Simulation summary

GGA-PBEsol predicts that the band of the Si-N stretch of NH2 bonded to Hf and Si (one mode per cell) at the reacting site after the step N-H* + HfCl4 → N-HfCl3* + HCl on 2×1-reconstructed (100) face of silicon with each row consisting of identically oriented NH2–Si–Si–H dimers (1.2 nm² cell) (remark: not checked against measurements; the product may have lower forms; rough, from few k-points) has a total in-plane IR intensity per cell (both components added) of 45 km/mol. r2SCAN+rVV10 gives the band of the bend of SiH bonded to two Cl and O (mixed with the skeletal bend at SiH bonded to two Cl and O; the higher in wavenumber of 2 such; one mode per cell) at the reacting site after the step O-H* + SiHCl3 → O-SiHCl2* + HCl on amorphous SiO2 with 4.1 OH per nm² (1.5 nm² cell) (remark: not checked against measurements; one small patch, and a learned potential made the glass; the product may have lower forms) an IIR per cell (E ⊥ surface) of 1.9 km/mol.